Calculated properties

According to PBE, Al<sub>6</sub>P<sub>3</sub>Sb<sub>2</sub>As(100) surface (C2) (6.1 Å film) has an E<sub>vac</sub> − E<sub>VBM</sub> of 5.34 eV.
At the PBE level, a sheet of InSbTe3 (remark: doubtful) shows an E<sub>vac</sub> − E<sub>VBM</sub> of 5.15 eV.
According to PBEsol, AuInTe<sub>2</sub>(11-20) surface (P3m1) (6.8 Å film) has an E<sub>vac</sub> − E<sub>VBM</sub> of 5.09 eV.
According to PBEsol, C(110) surface (Fd-3m) (10.1 Å film, hydrogen-capped) has an E<sub>vac</sub> − E<sub>VBM</sub> of 3.07 eV.
According to PBEsol, Ge<sub>2</sub>N<sub>2</sub>O(110) surface (Cmc2<sub>1</sub>) (19.7 Å film) has an E<sub>vac</sub> − E<sub>VBM</sub> of 6.62 eV.
At the PBE+D4 level, a sheet of InSe (R3m) (3 layers) shows an E<sub>vac</sub> − E<sub>VBM</sub> of 5.56 eV.
According to PBEsol+D3(BJ), ordered Mg<sub>0.5</sub>Zn<sub>0.5</sub>O(110) surface (P4/mmm) (12.7 Å film) has an E<sub>vac</sub> − E<sub>VBM</sub> of 4.39 eV.
At the PBE+D3(BJ) level, an atomically thin sheet of BiSbTe<sub>3</sub> (R3m) (3 layers) (remark: doubtful) shows an E<sub>vac</sub> − E<sub>VBM</sub> of 4.80 eV.
At the r2SCAN level, Pb<sub>3</sub>Sn<sub>2</sub>S<sub>5</sub>(010) surface (C2/m) (8.8 Å film) shows an E<sub>vac</sub> − E<sub>VBM</sub> of 4.20 eV.
At the vdW-DF-cx level, a (001) film of ZrO2 (about 14 Å thick) shows an E<sub>vac</sub> − E<sub>VBM</sub> of 5.65 eV.
According to PBE, the (11-20) surface of Zn2PI (R3m) (6.0 Å film) has an E<sub>vac</sub> − E<sub>VBM</sub> of 5.59 eV.
At the PBEsol level, a (110) slab of InP (about 13 Å thick) shows an E<sub>vac</sub> − E<sub>VBM</sub> of 5.19 eV.